Calculated properties

Calculations on V6NiP [P-3, #147] with r2SCAN+rVV10 (remark: doubtful: it includes the strain energy of another functional's geometry) yield an energy relative to the Pm-3 ordering of -20.87 meV atom⁻¹.
With HSE, we obtain for Ti6PdSn [P-3, #147] (remark: doubtful: it includes the strain energy of another functional's geometry) an energy relative to the Pm-3 ordering of -16.88 meV atom⁻¹.